compound, case, theory, remark, areal density of contacts from the film's Hf to the electrode's Rh [per nm²], shortest length of contacts from the film's Hf to the electrode's Rh [Å], mean length of contacts from the film's Hf to the electrode's Rh [Å]
a shorted capacitor of polar (Pca21) Hf0.5Zr0.5O2 (001) between Rh(110) electrodes, "8 cation planes thick, ordered alloy, fcc Rh strained to fit the film, abrupt single-domain model, polarization counted from cubic fluorite, at the interface that the polarization points away from", r2SCAN+rVV10, not checked against measurements, 7.6, 3.00, 3.36